First-principles data

- Hf$_8$Zr$_3$ [R$\bar{3}$m, #166]: r²SCAN Bader volume averaged over Hf sites 23.2 Å^3, Bader volume averaged over Zr sites 21.3 Å^3
- EuZn$_{11}$ [I4$_1$/amd, #141]: r²SCAN formation energy per atom -0.23 eV per atom
- NaPF$_6$·H$_2$O [Pnna, #52]: r²SCAN electron occupation of the 1s subshell per hydrogen atom 0.3, band center ε_1s − E$_{VBM}$ of occupied H states -5.36 eV, electron occupation of the 3p subshell per phosphorus atom 0.8, band center ε_3p − E$_{VBM}$ of occupied P states -6.20 eV, electron occupation of the 2p subshell per oxygen atom 5.0, band center ε_2p − E$_{VBM}$ of occupied O states -2.18 eV
- Cs$_2$KVBr$_6$ [Fm$\bar{3}$m, #225]: r2SCAN+U+rVV10 shifted to the HSE06 gap long-wavelength index of refraction 1.78, electronic dielectric constant 3.16, real refractive index (589 nm) 1.83, Abbe number 19, E$_{onset}$ (direct absorption, α = 1/μm) 2.89 eV, calculated absorption onset relative to the band gap 0.07 eV
- PdAl$_2$ [I4/mmm, #139]: r²SCAN worst-axis resistivity scaling figure of merit ρ$_0$ × λ 33.2 ×10⁻¹⁶ Ω m²
- Hg$_2$PCl$_2$ [C2/m, #12]: r2SCAN+rVV10 electron effective mass at 13° from the c axis 0.31 m₀, electron effective mass along the b axis 0.36 m₀, electron eff. mass (13° off the (100) normal) 0.39 m₀
- Pt3Zn4 [R-3m]: r²SCAN (remark: metallic, and in good metals electrons carry most of the heat) Pugh's ratio B/G 4.45, longitudinal speed of sound 3.93 km s⁻¹, shear wave velocity 1.63 km s⁻¹, average sound velocity 1.85 km s⁻¹, θ$_D$ 221 K, minimum lattice thermal conductivity κ$_{min}$ 0.65 W/mK
- ScNb$_2$Pt$_9$ [P4/mmm, #123]: r²SCAN electronic DOS at the Fermi energy 0.63 per eV per atom
- Mg$_2$(O$_2$)F$_5$ [Cmmm, #65]: HSE06 calculated VBM–CBM gap 2.22 eV
- V$_2$Ga$_5$ [P4/mbm, #127]: r²SCAN elastic stiffness constant C$_{11}$ 211 GPa, elastic stiffness constant C$_{12}$ 67.0 GPa, elastic stiffness constant C$_{13}$ 42.6 GPa, elastic stiffness constant C$_{33}$ 238 GPa, elastic stiffness constant C$_{44}$ 89.8 GPa, elastic stiffness constant C$_{66}$ 75.8 GPa
- TlVHCl$_6$ [P1, #1]: r2SCAN + spin-orbit coupling V orbital moment for magnetization along [1 −0.95 0.13] -0.011 μB, V orbital moment for magnetization along [−0.37 0.27 1] -0.022 μB
- stannite CuZn2GaSe4 [I-42m]: r2SCAN + spin-orbit coupling VB split-off energy 0.16 eV, spin-orbit-induced spin splitting in the valence band 1 meV, coefficient α of the SOC-induced valence-band spin splitting 0.10 eV Å, energy separation of the spin-split conduction bands 0.00 meV
- Ti$_3$Pd$_5$ [Ibam, #72]: r²SCAN λ$_{dip}$ (reflectance) 670 nm, reflectance at the local minimum of the reflection spectrum 51 %
- Ba$_3$Al [Pnma, #62]: r²SCAN mean net atomic charge of Ba from Bader analysis 0.82 e, mean net atomic charge of Al from Bader analysis -2.19 e
- CsIn$_2$CrCl$_6$ [Pmn2$_1$, #31]: r2SCAN+U+rVV10 V/N 28.5 Å³/atom
- TaMn2FeC [P4/mmm]: r²SCAN optical dielectric constant (real part, 633 nm) 18, imaginary part of the dielectric constant at a wavelength of 633 nm 27